Computed values

Hf2Zr2CN3 (P4/mmm, #123)
functional: DFT-HSE06
remark: doubtful: it includes the strain energy of another functional's geometry
ΔH_f: -1.65 eV/atom

RbMgAsBr6 (P312, #149)
functional: DFT-r2SCAN
ΔH_f: -1.34 eV/atom